Computed values

Crystal; System; Functional; Remark; Result
short-circuited stack of SrO-terminated SrRuO3(001) bottom electrode, tetragonal P4mm BaTiO3 (001) film and Pd(001) top electrode; thickness 17 cation planes, TiO2 ending, SrRuO3 (cubic perovskite) and Pd (fcc) strained to fit the film, abrupt monodomain, downward polarization reached by spontaneous reversal of an initially upward one; HSE06 band edges on the r²SCAN+rVV10 line-up; "this method missed its lab check; sensitive to spin; a band edge is near the Fermi level in r2SCAN+rVV10, so carriers may spill into the film"; "conduction-band offset from the electrode Fermi level (P away from the interface) 0.89 eV; electron Schottky barrier height with polarization pointing toward the interface 0.60 eV; Φp (P pointing away from the interface) 2.44 eV; hole SBH at the interface on the head side of the polarization vector 2.73 eV"
short-circuited Ru(0001)/Hf0.5Zr0.5O2(111)/Ru(0001) capacitor with a polar Pca2_1 film; 6 cation planes thick, ordered alloy, hcp Ru strained to fit the film, abrupt single-domain model, polarization counted from cubic fluorite, with V in place of all the outermost cations and 1/2 O added for each outermost cation at its top interface, polarized away from the top interface; spin-polarized r²SCAN+rVV10 on geometries relaxed without spin; "the same calculation in HSE06 missed its lab check; sensitive to spin"; "conduction-band offset from the electrode Fermi level (P away from the interface) 2.25 eV; electron Schottky barrier height with polarization pointing toward the interface 2.09 eV; Φp (P pointing away from the interface) 2.29 eV; hole SBH at the interface on the head side of the polarization vector 2.45 eV"
metal–insulator–metal stack (P42/nmc HfO2 (100) film, TiN (111) electrodes with N termination, short-circuited); 8 cation planes, clamped to the polar-phase lattice, pseudocubic indexing, fourfold axis in-plane along the polar phase's long axis, rock-salt TiN electrodes lattice-matched to the film, ideally abrupt, monodomain; RPBE on r²SCAN+rVV10 geometries; "the same calculation in HSE06 missed its lab check; an electrode reconstructed"; "electron barrier height averaged over both interfaces 1.81 eV; (Φp,top + Φp,bottom)/2 2.90 eV"
shorted capacitor of polar (Pca21) Hf0.5Zr0.5O2 (001) on Ti-ended TiN(111) and under W(110); 8 cation planes thick, ordered alloy, rock-salt TiN and bcc W strained to fit the film, abrupt single-domain model, polarization counted from cubic fluorite, polarized away from the top interface; PBEsol on r²SCAN+rVV10 geometries; "the same calculation in HSE06 missed its lab check; the film became distorted at an interface"; electron Schottky barrier height with polarization pointing toward the interface 0.31 eV
short-circuited Mo(110)/wurtzite Al0.67Sc0.33N(0001)/Mo(110) capacitor; 8 cation planes thick, ordered alloy with zigzag chains of the rarer cation, bcc Mo strained to fit the film, abrupt single-domain model, with 1 N removed and 1 O added for each outermost cation at its top interface, polarized toward the top interface; r²SCAN+rVV10; the same calculation in HSE06 missed its lab check; "conduction-band offset from the electrode Fermi level (P away from the interface) 0.87 eV; electron Schottky barrier height with polarization pointing toward the interface 0.89 eV; Φp (P pointing away from the interface) 2.33 eV; hole SBH at the interface on the head side of the polarization vector 2.31 eV"
short-circuited Ru(0001)/HfO2(111)/Ru(0001) capacitor with a polar Pca2_1 film; 6 cation planes thick, hcp Ru strained to fit the film, abrupt single-domain model, polarization counted from cubic fluorite, with 1/2 O removed and 1/2 N added for each outermost cation at its top interface, polarized toward the top interface; RPBE on r²SCAN+rVV10 geometries; the same calculation in HSE06 missed its lab check; "conduction-band offset from the electrode Fermi level (P away from the interface) 1.89 eV; electron Schottky barrier height with polarization pointing toward the interface 1.78 eV; Φp (P pointing away from the interface) 2.64 eV; hole SBH at the interface on the head side of the polarization vector 2.75 eV"
short-circuited Al(111)/wurtzite Al0.86B0.14N(0001)/Al(111) capacitor; 8 cation layers thick, ordered alloy with minority cations in zigzag chains, fcc Al strained to match the film, abrupt interfaces, single domain; PBEsol with a finer k-mesh on r²SCAN+rVV10 geometries; "the same calculation in HSE06 missed its lab check; the electrode is strained by up to 5.2%; an electrode reconstructed"; "conduction-band offset from the electrode Fermi level (P away from the interface) 2.23 eV; electron Schottky barrier height with polarization pointing toward the interface 2.26 eV; Φp (P pointing away from the interface) 2.24 eV; hole SBH at the interface on the head side of the polarization vector 2.20 eV"
a shorted capacitor of wurtzite Al0.75Y0.25N (0001) between N-ended ZrN(111) electrodes; 8 cation planes thick, ordered alloy with zigzag chains of the rarer cation, rock-salt ZrN strained to fit the film, single domain; PBEsol on r²SCAN+rVV10 geometries; "the same calculation in HSE06 missed its lab check; an electrode reconstructed; an interface reacted"; "conduction-band offset from the electrode Fermi level (P away from the interface) 2.40 eV; electron Schottky barrier height with polarization pointing toward the interface 1.65 eV; Φp (P pointing away from the interface) 0.36 eV; hole SBH at the interface on the head side of the polarization vector 1.11 eV"
a shorted capacitor of polar (Pca21) HfO2 (001) between Mo(110) electrodes; 8 cation planes thick, bcc Mo strained to fit the film, abrupt single-domain model, polarization counted from cubic fluorite, with 1 O removed for each outermost cation at its top interface, polarized toward the top interface; r²SCAN+rVV10; the same calculation in HSE06 missed its lab check; "conduction-band offset from the electrode Fermi level (P away from the interface) 1.71 eV; electron Schottky barrier height with polarization pointing toward the interface 0.62 eV; Φp (P pointing away from the interface) 3.21 eV; hole SBH at the interface on the head side of the polarization vector 4.29 eV"
short-circuited TaN(111)/HfO2(001)/TaN(111) capacitor with Ta-terminated electrodes and monoclinic P21/c HfO2; 8 cation planes thick, clamped to the polar phase's lattice, twofold axis a along the polar phase's long axis, rock-salt TaN strained to fit the film, abrupt single-domain model; r²SCAN+rVV10; the same calculation in HSE06 missed its lab check; "electron barrier height averaged over both interfaces 0.68 eV; (Φp,top + Φp,bottom)/2 3.94 eV"
capacitor at V = 0 (film: wurtzite Al0.67Sc0.33N (0001), both electrodes: TiN (111) with Ti termination); 8 cation planes thick, ordered alloy with zigzag chains of the rarer cation, rock-salt TiN strained to fit the film, abrupt single-domain model, with Hf in place of all the outermost cations at its top interface, polarized toward the top interface; PBEsol on r²SCAN+rVV10 geometries; "the same calculation in HSE06 missed its lab check; the electrode is strained by up to 5.6%"; "conduction-band offset from the electrode Fermi level (P away from the interface) 0.35 eV; electron Schottky barrier height with polarization pointing toward the interface 0.69 eV; Φp (P pointing away from the interface) 2.41 eV; hole SBH at the interface on the head side of the polarization vector 2.07 eV"
short-circuited Ag(111)/wurtzite Ga0.67Sc0.33N(0001)/Ag(111) capacitor; 8 cation layers thick, ordered alloy with minority cations in zigzag chains, fcc Ag strained to match the film, abrupt interfaces, single domain; HSE06 band edges on the r²SCAN+rVV10 line-up; this method missed its lab check; "conduction-band offset from the electrode Fermi level (P away from the interface) 2.75 eV; electron Schottky barrier height with polarization pointing toward the interface 1.97 eV; Φp (P pointing away from the interface) 1.52 eV; hole SBH at the interface on the head side of the polarization vector 2.31 eV"
slab of Pca2_1 ZrO2(111) in contact on both sides with the (111) surface of short-circuited palladium electrodes; tFE = 6 cation layers, Pd (fcc) strained to the FE, abrupt interfaces, single domain, P referenced to Fm-3m fluorite; PBEsol on r²SCAN+rVV10 geometries; the same calculation in HSE06 missed its lab check; "conduction-band offset from the electrode Fermi level (P away from the interface) 1.89 eV; electron Schottky barrier height with polarization pointing toward the interface 1.74 eV; Φp (P pointing away from the interface) 1.93 eV; hole SBH at the interface on the head side of the polarization vector 2.08 eV"
a shorted capacitor of tetragonal (P42/nmc) Hf0.5Zr0.5O2 (100) between Ni(001) electrodes; 8 cation planes thick, ordered alloy, clamped to the polar phase's lattice, pseudocubic indices, fourfold axis in the plane along the polar phase's long axis, fcc Ni strained to fit the film, abrupt single-domain model; PBEsol with a finer k-mesh on r²SCAN+rVV10 geometries; the same calculation in HSE06 missed its lab check; "electron barrier height averaged over both interfaces 1.05 eV; (Φp,top + Φp,bottom)/2 3.21 eV"
slab of Pca2_1 HfO2(111) in contact on both sides with the (111) surface of short-circuited gold electrodes; tFE = 6 cation layers, Au (fcc) strained to the FE, abrupt interfaces, single domain, P referenced to Fm-3m fluorite; RPBE on r²SCAN+rVV10 geometries; "the same calculation in HSE06 missed its lab check; the electrode is strained by up to 7.7%; an electrode reconstructed"; "conduction-band offset from the electrode Fermi level (P away from the interface) 2.41 eV; electron Schottky barrier height with polarization pointing toward the interface 1.89 eV; Φp (P pointing away from the interface) 2.13 eV; hole SBH at the interface on the head side of the polarization vector 2.65 eV"
capacitor at V = 0 (film: wurtzite Al0.75Y0.25N (0001), both electrodes: TaC (111) with C termination); monodomain ordered-alloy ferroelectric (zigzag minority-cation chains) 8 cation layers thick, B1 TaC constrained to its in-plane lattice, abrupt interfaces; RPBE on r²SCAN+rVV10 geometries; "the same calculation in HSE06 missed its lab check; the electrode is strained by up to 6.2%"; "conduction-band offset from the electrode Fermi level (P away from the interface) 0.95 eV; electron Schottky barrier height with polarization pointing toward the interface 1.80 eV; Φp (P pointing away from the interface) 1.90 eV; hole SBH at the interface on the head side of the polarization vector 1.05 eV"
shorted capacitor of polar (Pca21) Hf0.5Zr0.5O2 (001) on Ti-ended TiN(111) and under Ir(111); 8 cation planes thick, ordered alloy, rock-salt TiN and fcc Ir strained to fit the film, abrupt single-domain model, polarization counted from cubic fluorite, polarized toward the top interface; r²SCAN+rVV10; "the same calculation in HSE06 missed its lab check; the top electrode is strained by up to 6.9%"; "conduction-band offset from the electrode Fermi level (P away from the interface) 1.16 eV; electron Schottky barrier height with polarization pointing toward the interface 2.94 eV; Φp (P pointing away from the interface) 3.50 eV; hole SBH at the interface on the head side of the polarization vector 1.71 eV"
MFM capacitor at V = 0 (film: Pca21 Hf0.5Zr0.5O2 (001), both electrodes: TaN (111) with Ta termination); 10 cation layers, ordered alloy, rock-salt TaN strained to match the film, abrupt interfaces, single domain, polarization referenced to cubic fluorite; spin-polarized r²SCAN+rVV10 on geometries relaxed without spin; "the same calculation in HSE06 missed its lab check; an electrode reconstructed"; "conduction-band offset from the electrode Fermi level (P away from the interface) 1.06 eV; electron Schottky barrier height with polarization pointing toward the interface 1.82 eV; Φp (P pointing away from the interface) 3.55 eV; hole SBH at the interface on the head side of the polarization vector 2.79 eV"
a shorted capacitor of polar (Pca21) Hf0.5Zr0.5O2 (001) between Mo(110) electrodes; 8 cation planes thick, ordered alloy, at +2% biaxial strain, bcc Mo strained to fit the film, abrupt single-domain model, polarization counted from cubic fluorite; RPBE on r²SCAN+rVV10 geometries; the same calculation in HSE06 missed its lab check; electron Schottky barrier height with polarization pointing toward the interface 1.43 eV
short-circuited Ru(0001)/ZrO2(111)/Ru(0001) capacitor with a polar Pca2_1 film; 6 cation planes thick, hcp Ru strained to fit the film, abrupt single-domain model, polarization counted from cubic fluorite, with 1/2 O removed for each outermost cation at its top interface, polarized toward the top interface; PBEsol on r²SCAN+rVV10 geometries; the same calculation in HSE06 missed its lab check; "conduction-band offset from the electrode Fermi level (P away from the interface) 1.32 eV; electron Schottky barrier height with polarization pointing toward the interface 1.20 eV; Φp (P pointing away from the interface) 2.50 eV; hole SBH at the interface on the head side of the polarization vector 2.62 eV"
MFM capacitor at V = 0 (film: Pca21 Hf0.5Zr0.5O2 (001), both electrodes: RuO2 (100) with O termination); 8 cation planes thick, ordered alloy, rutile RuO2 strained to fit the film, abrupt single-domain model, polarization counted from cubic fluorite, with 1/2 O removed and 1/2 F added for each outermost cation at its top interface, polarized toward the top interface; RPBE on r²SCAN+rVV10 geometries; "the same calculation in HSE06 missed its lab check; an electrode reconstructed"; "conduction-band offset from the electrode Fermi level (P away from the interface) 3.23 eV; electron Schottky barrier height with polarization pointing toward the interface 1.96 eV; Φp (P pointing away from the interface) 0.91 eV; hole SBH at the interface on the head side of the polarization vector 2.18 eV"
capacitor at V = 0 (film: wurtzite Ga0.67Sc0.33N (0001), both electrodes: ZrN (111) with N termination); monodomain ordered-alloy ferroelectric (zigzag minority-cation chains) 8 cation layers thick, B1 ZrN constrained to its in-plane lattice, abrupt interfaces; PBEsol with a finer k-mesh on r²SCAN+rVV10 geometries; "the same calculation in HSE06 missed its lab check; an electrode reconstructed"; "conduction-band offset from the electrode Fermi level (P away from the interface) 2.64 eV; electron Schottky barrier height with polarization pointing toward the interface 1.23 eV; Φp (P pointing away from the interface) 0.33 eV; hole SBH at the interface on the head side of the polarization vector 1.74 eV"
capacitor at V = 0 (film: wurtzite Ga0.67Sc0.33N (0001), both electrodes: RuAl (001) with Ru termination); 8 cation planes thick, ordered alloy with zigzag chains of the rarer cation, CsCl-type RuAl strained to fit the film, single domain; r²SCAN+rVV10; "the same calculation in HSE06 missed its lab check; an interface reacted"; "conduction-band offset from the electrode Fermi level (P away from the interface) 1.74 eV; electron Schottky barrier height with polarization pointing toward the interface 1.18 eV; Φp (P pointing away from the interface) 1.73 eV; hole SBH at the interface on the head side of the polarization vector 2.29 eV"
short-circuited stack of SrO-terminated SrRuO3(001) bottom electrode, tetragonal P4mm PbTiO3 (001) film and Pd(001) top electrode; 17 cation planes thick, ending in TiO2, cubic perovskite SrRuO3 and fcc Pd strained to fit the film, abrupt single-domain model, polarized toward the top interface; r²SCAN+rVV10; "the same calculation in HSE06 missed its lab check; sensitive to spin; a band edge is near the Fermi level in r2SCAN+rVV10, so carriers may spill into the film"; "conduction-band offset from the electrode Fermi level (P away from the interface) 1.44 eV; electron Schottky barrier height with polarization pointing toward the interface 0.05 eV; Φp (P pointing away from the interface) 0.48 eV; hole SBH at the interface on the head side of the polarization vector 1.87 eV"
a shorted capacitor of wurtzite GaN (0001) between VO2-ended SrVO3(001) electrodes; 8 cation planes thick, cubic perovskite SrVO3 strained to fit the film, abrupt single-domain model; RPBE on r²SCAN+rVV10 geometries; "the same calculation in HSE06 missed its lab check; an electrode reconstructed; sensitive to spin; a band edge is near the Fermi level in r2SCAN+rVV10, so carriers may spill into the film; in GaN, electron barriers came out too high and hole barriers too low"; "conduction-band offset from the electrode Fermi level (P away from the interface) 1.28 eV; electron Schottky barrier height with polarization pointing toward the interface -0.21 eV; Φp (P pointing away from the interface) 0.74 eV; hole SBH at the interface on the head side of the polarization vector 2.24 eV"
capacitor at V = 0 (film: wurtzite AlN (0001), both electrodes: TiN (111) with Ti termination); 8 cation planes thick, rock-salt TiN strained to fit the film, abrupt single-domain model, with 1/3 N removed for each outermost cation at its top interface, polarized away from the top interface; LDA on r²SCAN+rVV10 geometries; the same calculation in HSE06 missed its lab check; "conduction-band offset from the electrode Fermi level (P away from the interface) 0.95 eV; electron Schottky barrier height with polarization pointing toward the interface 2.17 eV; Φp (P pointing away from the interface) 3.41 eV; hole SBH at the interface on the head side of the polarization vector 2.18 eV"
MFM capacitor at V = 0 (film: Pca21 Hf0.5Zr0.5O2 (001), both electrodes: TiN (111) with Ti termination); 8 cation planes (ordered alloy), rock-salt TiN under strain to fit the film, abrupt single-domain interfaces, polarization taken relative to cubic fluorite, Ru for the metal of the electrode's first plane at the top interface, polarized toward the top interface; PBEsol with a finer k-mesh on r²SCAN+rVV10 geometries; the same calculation in HSE06 missed its lab check; "conduction-band offset from the electrode Fermi level (P away from the interface) 0.94 eV; electron Schottky barrier height with polarization pointing toward the interface 2.39 eV; Φp (P pointing away from the interface) 3.16 eV; hole SBH at the interface on the head side of the polarization vector 1.71 eV"
a shorted capacitor of tetragonal (P4mm) PbTiO3 (001) on SrO-ended SrRuO3(001) and under Ir(001); 17 cation planes thick, ending in TiO2, cubic perovskite SrRuO3 and fcc Ir strained to fit the film, abrupt single-domain model, polarized away from the top interface, reached by spontaneous reversal from the opposite polarity; PBEsol on r²SCAN+rVV10 geometries; "the same calculation in HSE06 missed its lab check; carriers spilled into the film in r2SCAN+rVV10, so barriers and fields reflect a pinned band edge, not the interface"; "conduction-band offset from the electrode Fermi level (P away from the interface) 0.36 eV; electron Schottky barrier height with polarization pointing toward the interface -0.27 eV; Φp (P pointing away from the interface) 1.29 eV; hole SBH at the interface on the head side of the polarization vector 1.92 eV"
short-circuited Mo(110)/ZrO2(001)/Mo(110) capacitor with a polar Pca2_1 film; 8 cation planes thick, bcc Mo strained to fit the film, abrupt single-domain model, polarization counted from cubic fluorite, with 1 O added for each outermost cation at its top interface, polarized toward the top interface; RPBE on r²SCAN+rVV10 geometries; the same calculation in HSE06 missed its lab check; "conduction-band offset from the electrode Fermi level (P away from the interface) 1.21 eV; electron Schottky barrier height with polarization pointing toward the interface 1.25 eV; Φp (P pointing away from the interface) 2.73 eV; hole SBH at the interface on the head side of the polarization vector 2.70 eV"
a shorted capacitor of polar (Pca21) ZrO2 (001) between W(110) electrodes; 8 cation planes thick, bcc W strained to fit the film, abrupt single-domain model, polarization counted from cubic fluorite, with 1 O removed for each outermost cation at its top interface, polarized away from the top interface; r²SCAN+rVV10; the same calculation in HSE06 missed its lab check; "conduction-band offset from the electrode Fermi level (P away from the interface) 1.29 eV; electron Schottky barrier height with polarization pointing toward the interface 1.92 eV; Φp (P pointing away from the interface) 3.13 eV; hole SBH at the interface on the head side of the polarization vector 2.50 eV"
short-circuited W(110)/HfO2(001)/W(110) capacitor with a polar Pca2_1 film; 8 cation planes thick, bcc W strained to fit the film, abrupt single-domain model, polarization counted from cubic fluorite, with 1/2 N added for each outermost cation at its top interface, polarized toward the top interface; LDA on r²SCAN+rVV10 geometries; the same calculation in HSE06 missed its lab check; "conduction-band offset from the electrode Fermi level (P away from the interface) 1.45 eV; electron Schottky barrier height with polarization pointing toward the interface 1.64 eV; Φp (P pointing away from the interface) 2.86 eV; hole SBH at the interface on the head side of the polarization vector 2.67 eV"
a shorted capacitor of tetragonal (P4mm) BaTiO3 (001) on SrO-ended SrRuO3(001) and under Ir(001); 17 cation planes thick, ending in TiO2, cubic perovskite SrRuO3 and fcc Ir strained to fit the film, abrupt single-domain model, polarized away from the top interface; r²SCAN+rVV10; "the same calculation in HSE06 missed its lab check; sensitive to spin; a band edge is near the Fermi level in r2SCAN+rVV10, so carriers may spill into the film"; "conduction-band offset from the electrode Fermi level (P away from the interface) 0.44 eV; electron Schottky barrier height with polarization pointing toward the interface 0.17 eV; Φp (P pointing away from the interface) 1.79 eV; hole SBH at the interface on the head side of the polarization vector 2.05 eV"